First-principles data

formula	symmetry	theory	result
tetragonal Cu$_{2}$SbSe$_{4}$	P-42m, #111	DFT (r2SCAN)	N(E$_{F}$) with SOC 0.84 per eV per atom
hexagonal Zr$_{5}$Sn$_{3}$Te	P6$_{3}$/mcm, #193	DFT (r2SCAN)	N(E$_{F}$) with SOC 0.32 per eV per atom
rhombohedral Li$_{6}$HgSn	R-3m, #166	DFT (r2SCAN)	N(E$_{F}$) with SOC 0.30 per eV per atom
monoclinic ordered ScPtIn$_{0.5}$Ga$_{1.5}$	Cm, #8	DFT (r2SCAN)	N(E$_{F}$) with SOC 0.36 per eV per atom
orthorhombic Hf$_{3}$PdPt$_{2}$ZnIn$_{2}$	Amm2, #38	DFT (r2SCAN)	N(E$_{F}$) with SOC 0.22 per eV per atom
monoclinic Rh$_{2}$SnAs	P2$_{1}$/c, #14	DFT (r2SCAN)	N(E$_{F}$) with SOC 0.18 per eV per atom
Mg2AuGa	P21/m	DFT (r2SCAN)	N(E$_{F}$) with SOC 0.34 per eV per atom
monoclinic BaIn$_{11}$Sn	C2/m, #12	DFT (r2SCAN)	N(E$_{F}$) with SOC 0.49 per eV per atom
monoclinic Ca$_{2}$CuAuSb$_{2}$	Pm, #6	DFT (r2SCAN)	N(E$_{F}$) with SOC 0.03 per eV per atom
tetragonal Mg$_{4}$Ag$_{15}$Sn	P4/mmm, #123	DFT (r2SCAN)	N(E$_{F}$) with SOC 0.33 per eV per atom
La8PtGe5	I-4	DFT (r2SCAN)	N(E$_{F}$) with SOC 0.28 per eV per atom
orthorhombic WTe$_{2}$I	Pmmn, #59	r²SCAN+rVV10	N(E$_{F}$) with SOC 0.38 per eV per atom
tetragonal Sc$_{3}$PdAu$_{2}$	P4/mmm, #123	DFT (r2SCAN)	N(E$_{F}$) with SOC 0.58 per eV per atom
rhombohedral ordered CsHg$_{1.5}$Cd$_{0.5}$F$_{6}$	R-3m, #166	DFT (r2SCAN)	N(E$_{F}$) with SOC 0.25 per eV per atom
orthorhombic Sr$_{4}$Pd$_{3}$Au	Pmm2, #25	DFT (r2SCAN)	N(E$_{F}$) with SOC 0.37 per eV per atom
monoclinic U$_{4}$Pd$_{11}$Ga$_{20}$	C2/m, #12	DFT (r2SCAN)	N(E$_{F}$) with SOC 0.42 per eV per atom
VNi2Pt5	Pbam	DFT (r2SCAN)	N(E$_{F}$) with SOC 1.02 per eV per atom; cohesive energy with SOC 5.22 eV per atom
monoclinic Tl$_{3}$InV$_{2}$F$_{9}$	C2/m, #12	r²SCAN+U	N(E$_{F}$) with SOC 0.17 per eV per atom
trigonal FeOs$_{2}$O$_{8}$	P-3, #147	r²SCAN+rVV10	N(E$_{F}$) with SOC 0.40 per eV per atom; cohesive energy with SOC 5.08 eV per atom
tetragonal LaCoPdSb$_{2}$	P4/nmm, #129	DFT (r2SCAN)	N(E$_{F}$) with SOC 0.39 per eV per atom
CuZrTe2	P21/m	r²SCAN+rVV10	N(E$_{F}$) with SOC 0.37 per eV per atom
monoclinic Rh$_{7}$Pt$_{3}$	C2/m, #12	DFT (r2SCAN)	N(E$_{F}$) with SOC 1.48 per eV per atom; cohesive energy with SOC 5.25 eV per atom
orthorhombic Rh$_{3}$Pt$_{5}$	Cmmm, #65	DFT (r2SCAN)	N(E$_{F}$) with SOC 1.55 per eV per atom; cohesive energy with SOC 5.22 eV per atom
hexagonal La$_{5}$InSn$_{3}$	P6$_{3}$/mcm, #193	DFT (r2SCAN)	N(E$_{F}$) with SOC 0.78 per eV per atom